1. F6 Pd1 Rb1, (112̄0) thin film, about 8 Å thick, orientation given in the ordered crystal's axes, with chlorine in place of the outermost fluorine: r2SCAN meta-GGA workfunction 7.33 eV